Simulation summary

- Ag diffusion along the Σ5 (310)[001] symmetric tilt grain boundary in fcc Rh: r²SCAN (remark: this method missed its lab check) migration energy of the substitutional silver–rhodium vacancy complex along [001] 1.40 eV, migration energy of the substitutional silver–rhodium vacancy complex along [1-30] 1.44 eV